Task: estimate the r2SCAN molecular dynamics result for the recoil ejection of Hf from the surface of bare non-crystalline HfO2 (kick along the outward normal to the Hf atom, which has 5 Hf-O bonds to the surface and lies 1.85 Å below the highest atom, 1.19 nm² cell at 0 K, one trajectory after a recoil of 19.41 eV, the departing fragment being the kicked atoms with any ligands that hung on them, less any that have broken away) (remark: may be off, as the trajectory didn't conserve energy well; a learned potential made the glass).
Answer: magnetic moment within the departing fragment's atomic spheres (at 13.03 fs) 0.00 μB, magnetic moment within the departing fragment's atomic spheres (at 23.82 fs) 0.00 μB, magnetic moment within the departing fragment's atomic spheres (at 38.51 fs) 0.00 μB, magnetic moment within the departing fragment's atomic spheres (at 54.97 fs) 0.00 μB, magnetic moment within the departing fragment's atomic spheres (at 72.49 fs) 0.00 μB and magnetic moment within the departing fragment's atomic spheres (at 98.27 fs) 0.00 μB

Task: estimate the harmonic transition-state theory on r2SCAN+rVV10//rev-vdW-DF2 result for Si(CH3)2(CHCH2)(ads) → Si(CH3)(CHCH2)(ads) + CH3(ads) on η2-phase CuAl(001), Al/Cu-terminated, Miller indices referred to axes b < c < a (remark: the same calculation in rev-vdW-DF2 missed its lab check on barriers; the saddle has no imaginary mode on a rigid slab; the surface itself rearranges).
Answer: log10 of the forward rate constant in s⁻¹ (200 °C) -0.2, log10 of the forward rate constant in s⁻¹ (300 °C) 2.1, log10 of the forward rate constant in s⁻¹ (400 °C) 3.8 and log10 of the backward rate constant in s⁻¹ (300 °C, per site at unit coverages) 3.5

Q: What does rev-vdW-DF2 give for the reaction HfCpNCl* → HfCpN* + Cl* on Hf/N-terminated HfN(100)?
A: The Hf-Cl distance in the transition state (breaking bond) is 3.44 Å, the magnitude of the transition state's imaginary frequency (rigid slab) is 65 cm-1, the net Bader charge on the adsorbate in the transition state is -1.15 e and the zero-point correction to the forward barrier is -0.01 eV.

Task: estimate the DFT (PBEsol) result for Ce-doped polar orthorhombic HfO2 (Pca2₁) with Ce on 12.5% of cation sites ((111) film at +2% biaxial strain, one quasi-random Hf28Ce4O64 cell, uniform polarization reversal through the tetragonal structure) (remark: the same calculation in r2SCAN+rVV10 missed its lab check; real films switch at far lower fields).
Answer: intrinsic coercive field from the path's steepest slope (forward) 10.9 MV/cm and intrinsic coercive field from the path's steepest slope (backward) 11.0 MV/cm

Task: estimate the rev-vdW-DF2 result for CH3O adsorbed on Ru(0001) precovered with 1.3 dmbd per nm² (1.59 nm² cell, dmbd: 2,3-dimethylbutadiene) (remark: this method missed its lab check on clean surfaces; the clean surface's cell may differ in width).
Answer: change in adsorption energy from the clean surface (positive if weaker) 0.10 eV

Q: What does r2SCAN+rVV10 give for the reaction Si-CH3 + CH3OH → Si-OCH3 + CH4 of one molecule with one Si-CH3 bond in amorphous carbon-doped silicon oxide (SiCOH) with a methyl/Si molar ratio of unity (represented by Si22C22O33H66) (at the bond with the lowest transition state found) (remark: barely checked against measurements; the glass is a bond-switching model; probably about 0.2 eV too low, to judge by coupled cluster on molecules)?
A: The activation barrier (from the molecule's lowest state beside the bond) is 1.82 eV.

Task: estimate the binary-encounter-Bethe (BEB) theory on G0W0 levels//ωB97X-D3(BJ) result for gaseous VOF (name: fluorooxovanadium) (remark: not checked against measurements).
Answer: total electron-impact ionization cross section at 70 eV 6.61 Å², total electron-impact ionization cross section at 100 eV 6.86 Å², total electron-impact ionization cross section at 200 eV 6.09 Å², total electron-impact ionization cross section at 500 eV 3.94 Å² and total electron-impact ionization cross section at 1000 eV 2.49 Å²

Q: What does B3LYP-D4/C-PCM give for the HF2⁻/NH4⁺ etching of the Ge-H bond of the Ge(SiH3)3-H cluster (model for SiGe) in water (3 further explicit waters, etchant at 1 mol/L, its parts already together, direct path with no adduct) (remark: this method missed its lab check; ωB97M-V's barriers for Ge and SiGe are far above those from measured etch rates)?
A: The Gibbs energy rise at 25 °C (between the two points that set ωB97M-V's barrier) is 136.7 kJ/mol.

Task: estimate the r2SCAN+rVV10 result for a ferroelectric Pca2_1 HfO2(001) film sandwiched between W(110) electrodes under short-circuit conditions (8 cation planes thick, bcc W strained to fit the film, abrupt single-domain model, polarization counted from cubic fluorite, with 1/2 H added for each outermost cation at its top interface, at the bottom electrode) (remark: this method missed its lab check; includes any change in the interface's bonding).
Answer: change in the electron barrier on polarization switching (pointing away from the electrode minus toward it) -0.48 eV and effective screening length -0.037 Å

Task: estimate the HSE06 hybrid DFT result for a Zn atom (bonded to 4 O at 1.92 to 2.07 Å; 3.6 Å from the defect's centre; 1.2 Å into the amorphous HfO2 from the interface) at an O vacancy (charge +2; 2.4 Å into the amorphous InGaZnO4 from the interface) in a stack of a-HfO2-coated a-InGaZnO4 (remark: one small model of the interface; includes a wider rearrangement of the stack; atoms move off their sites).
Answer: intrinsic-atomic-orbital (IAO) charge of Zn (ground state) 1.53 e

Task: estimate the PBEsol on HSE06 geometries result for C on Al's site next to Mg on Al's site in alpha-Al2O3 (R-3c) (charge +1, spin 1/2, about C1 symmetry, nucleus: Mg with 6 O at 1.94 to 2.27 Å, part of the defect, 1.96 Å from the atom with the most spin) (remark: the isotropic part lacks core polarization).
Answer: isotropic ²⁵Mg hyperfine coupling a 2.52 MHz and axial ²⁵Mg hyperfine coupling b (A∥ = a + 2b) -0.26 MHz

Q: What does r2SCAN ΔSCF on r2SCAN+rVV10 geometries give for a C atom (bonded to H, 2 C and Ru; one of 5 alike) of adsorbed RuCp2 (with a ligand detached from its metal) on bare AlN(10-10) (coverage 1.08 per nm²) (remark: not checked against measurements; partly dissociated, with a bond stretched by over 18%)?
A: The core-level C 1s binding-energy shift (relative to C bonded to H, 2 C and Ru in gaseous RuCp2) is 0.68 eV, the initial-state part of the C 1s shift (relative to C bonded to H, 2 C and Ru in gaseous RuCp2) is 1.91 eV and the final-state (screening) part of the C 1s shift (relative to C bonded to H, 2 C and Ru in gaseous RuCp2) is -1.23 eV.

Task: estimate the r2SCAN on r2SCAN+rVV10 geometries result for an O atom (bonded to 3 Ta of the surface; one of 4 alike) of reacted RuO4 (split into Ru (on Ta) and 4 × O (on Ta)) on bare θ-TaN(0001), ending in Ta (coverage 1.12 per nm²) (remark: the surface is metastable, as it has a lower form; other products may be lower).
Answer: Bader charge of O (ground state) -1.18 e, Bader charge of O (with the core hole, counting its charge) -0.77 e, adsorbate's gain of Bader electrons with the core hole (which overstates the charge transfer) 0.61 and range of the initial-state O 1s shifts over the like atoms (highest less lowest) 0.05 eV

Q: What does rev-vdW-DF2 on r2SCAN+rVV10 geometries give for the reaction Ga-O + H2O → Ga-OH + H-O of one molecule with one Ga-O bond in amorphous InGaZnO4 (at one 1.84 Å bond picked as typical, with the attacked Ga bonded to 4 O, and the leaving O to 2 Ga and 1 Zn at angles of 118° and 122° to the bond) (remark: barely checked against measurements; a learned potential made the glass; other bonds change too; probably about 0.2 eV too low, to judge by coupled cluster on molecules; the search is unsure in glasses with a metal; includes the molecule's move from another atom, where it may react more easily; the attacked bond doesn't fully break)?
A: The activation barrier (from the molecule's lowest state beside the bond) is 0.18 eV.

Task: estimate the detailed balance with unit sticking on optB88-vdW//rev-vdW-DF2 result for SiF2I2 adsorbed on Si-terminated HfSi(210) (axes b < c < a) (remark: the same calculation in rev-vdW-DF2 missed its lab check on binding energies; an adsorbate has partly split).
Answer: log10 of the desorption rate constant in s⁻¹ (200 °C) -4.9, log10 of the desorption rate constant in s⁻¹ (300 °C) -1.2 and log10 of the desorption rate constant in s⁻¹ (400 °C) 1.3

Task: estimate the LAK on r2SCAN geometries result for an In atom (bonded to 6 O; 3.86 Å from the defect) at an O vacancy holding one H (charge -1; as H on metal; the missing O was bonded to 2 In and 2 Zn; nearest metals Zn at 1.7 Å, Zn at 2.0 Å, In at 2.1 Å, In at 2.1 Å and In at 3.1 Å) in In-Ga-Zn oxide (amorphous, 1:1:2 metal atomic ratio) (remark: such values missed their lab check, which had only other elements; a learned potential made the glass; it may ionize in a larger cell; metals trap two of the electrons, and in HSE06 such forms are almost never as stable as charge +1; the sign means little, as η is near 1).
Answer: quadrupole coupling C_Q of ¹¹⁵In 178 MHz

Task: estimate the optB88-vdW//rev-vdW-DF2 result for MoO2Cl adsorbed on Si-terminated Mo3Si(110) precovered with 17.7 Si per nm² (1.35 nm² cell) (remark: the same calculation in rev-vdW-DF2 missed its lab check on clean surfaces; the search may have missed a lower arrangement of the layer).
Answer: adsorption energy (negative if bound) -3.58 eV

Task: estimate the r2SCAN with semicore states result for a Ga atom (bonded to 5 O at 1.90 to 1.99 Å) in In-Ga-Zn oxide (amorphous, 3:2:1 metal atomic ratio) (defect-free, quenched sample 8) (remark: such values missed their lab check; a learned potential made the glass).
Answer: quadrupole coupling C_Q of ⁷¹Ga 23.1 MHz

Q: What does r2SCAN + one-dimensional multiphonon theory with HSE06 coupling give for Se on O's site in monoclinic ZrO2 (P21/c) (on the O site with 3 Zr neighbours at a mean 2.09 Å, net spin 0 μB at charge +2 and 1 μB at charge +1, in a metastable form at charge +2) (remark: it has rearranged away from the named sites; one charge is never the lowest (negative U); the host also self-traps holes; depends on where the coupling is taken; such values missed their lab check badly, and real capture can be far faster)?
A: The direct multiphonon capture cross-section at 300 K (hole capture at charge +1) is 4.1e-17 cm².

Task: estimate the HISS result for interstitial In near the interface of amorphous Al2O3 on amorphous InGa3Zn2O8 (5.7 Å into the amorphous InGa3Zn2O8 from interface 2, bonded to 6 O at charge +3, bonded to 1 In + 3 O at charge +1, Fermi level at the VBM of amorphous InGa3Zn2O8, against tetragonal In) (remark: one site in one model; a hybrid's energy for a metal is a doubtful reference; not checked against measurements).
Answer: formation energy (charge +2) -5.33 eV and formation energy (charge +1) -2.43 eV

Task: estimate the ωB97M-V/SMD//B3LYP-D4 with no outer waters result for aqueous-phase [Mo(SO4)(H2O)5]+ (octahedral, quartet, ligand bound by 1 sulfuryl O; ligand, in any protonation state: sulfate).
Answer: Wiberg bond order from Mo to the ligand's sulfuryl O 0.51, lowest Wiberg bond order from Mo to water 0.33 and highest Wiberg bond order from Mo to water 0.39

Q: What does HSE06 on r2SCAN+rVV10 geometries give for Na+In co-substituted rocksalt ZnO (cation-site fractions: 25% Na, 25% In) (stress-free, one quasi-random Zn24Na12In12O48 cell) (remark: not checked against measurements)?
A: The highest filled level relative to the wurtzite phase's (aligned at the anions) is -0.52 eV and the lowest empty level relative to the wurtzite phase's (aligned at the anions) is 0.55 eV.

Task: estimate the r2SCAN+rVV10 result for polar orthorhombic (Pca21) ZrO2 with S on 3.12% of the anion sites (stress-free, Zr32O62S2 cell, uniform polarization reversal with oxygen crossing the cation planes, through Pbcm) (remark: not checked against measurements).
Answer: switching barrier 87.8 meV per formula unit, energy of the reversed state relative to the start, with the dopants left in place 0.1 meV per formula unit and spontaneous polarization (half the charge switched along c) 58.3 μC/cm²

Task: estimate the PBEsol ΔSCF on r2SCAN geometries result for a complex of a C-on-S substitution and a Se-on-S substitution (CS–SeS) in molybdenite (MoS2) (P63/mmc, no. 194) (2H polytype, at the measured lattice, charge 0, atom: Mo with 1 C at 2.02 Å, 4 S at 2.40 to 2.41 Å and 1 Se at 2.55 Å, 2.0 Å from the defect) (remark: such values missed their lab check, which had only other elements).
Answer: core-level Mo 3d binding-energy shift (relative to the perfect crystal) -0.22 eV

Task: estimate the r2SCAN+rVV10 result for the reaction Hf-O + H2 → Hf-H + H-O of one molecule with one Hf-O bond in amorphous La2Hf2O7 (at one 1.98 Å bond picked for a low transition state, with the attacked Hf bonded to 6 O, and the leaving O to 1 Hf and 2 La at angles of 106° and 128° to the bond) (remark: a learned potential made the glass; other bonds change too; rough, as the saddle's unstable mode wasn't resolved; the attacked bond doesn't fully break; the energy may include a settling of the glass).
Answer: zero-point correction to the transition-state energy (relative to the free gas and the empty glass) 0.15 eV

Q: What does LAK on r2SCAN geometries give for a Ga atom (bonded to 4 O; 3.57 Å from the defect) at an O vacancy (charge 0; the missing O was bonded to 1 In, 1 Ga and 1 Zn; nearest metals Ga at 1.5 Å, In at 1.8 Å, Zn at 2.5 Å, Ga at 3.3 Å and Ga at 3.5 Å) in In-Ga-Zn oxide (amorphous, 1:4:1 metal atomic ratio) (remark: such values missed their lab check; a learned potential made the glass)?
A: The quadrupole coupling C_Q of ⁷¹Ga is 26.9 MHz.

Task: estimate the HSEsol result for Be on B's site next to Be on B's site in BN (F-43m) (in its lowest form at each charge) (remark: the spin is unsure; not checked against measurements).
Answer: relaxation volume (charge 0) 5.2 Å³, slope of the formation energy with tensile biaxial strain in the (001) plane (charge 0, minimum over orientations) -247 meV/%, slope of the formation energy with tensile biaxial strain in the (001) plane (charge 0, maximum over orientations) -128 meV/%, slope of the formation energy with tensile strain under uniaxial stress along [110] (charge 0, minimum over orientations) -140 meV/% and slope of the formation energy with tensile strain under uniaxial stress along [110] (charge 0, maximum over orientations) 10 meV/%

Q: What does LAK on r2SCAN geometries give for an In atom (bonded to 6 O at 2.09 to 2.30 Å) in a-In-Zn-O (cation ratio In:Zn = 1:2) (defect-free, quenched sample 4) (remark: such values missed their lab check, which had only other elements; a learned potential made the glass)?
A: The quadrupole coupling C_Q of ¹¹⁵In is -153 MHz.

Q: What does r2SCAN+rVV10 give for isolated Au(ads) at step B (triangular microfacet) of Re(0001)?
A: The energy at the step's foot relative to the terrace is -0.455 eV.

Q: What does RPBE on r2SCAN geometries give for vacancy-assisted Ag migration in vanadium nitride (VN) (P-6m2, no. 187) (on V's site, paired with a vacancy of V) (remark: the same calculation in r2SCAN missed its lab check; a structure wasn't relaxed in its final electronic state)?
A: The activation energy of diffusion at a fixed vacancy concentration is 2.18 eV.

Task: estimate the r2SCAN+rVV10 on r2SCAN geometries result for one impact of a neutral 25 eV Xe atom on (100)-oriented Si slab with a 2×1 reconstruction and every dimer atom singly terminated by Br (incident along the normal, on a line that passes 0.93 Å from Br 2.1 Å above the top and 0.70 Å from Si at the top, slab at 0 K, at the moment of the greatest force on the projectile) (remark: not checked against measurements; one trajectory, not a mean).
Answer: potential energy (relative to the slab at rest and the projectile far away) 9.06 eV

Task: estimate the r2SCAN meta-GGA result for a hydroxyl's O at interstitial H (charge -1; with two electrons trapped on metals) in In-Ga-Zn oxide (amorphous, 4:2:3 metal atomic ratio) (remark: such values missed their lab check; a learned potential made the glass; most sites may ionize in a larger cell; some sites include a lasting rearrangement of the glass; most sites are probably less stable than at charge +1).
Answer: size of the quadrupole coupling C_Q of ¹⁷O (mean over 24 sites) 5.34 MHz, size of the quadrupole coupling C_Q of ¹⁷O (lowest of 24 sites) 2.46 MHz, size of the quadrupole coupling C_Q of ¹⁷O (highest of 24 sites) 7.10 MHz and scatter (1σ) of the size of the quadrupole coupling C_Q of ¹⁷O (over 24 sites) 1.03 MHz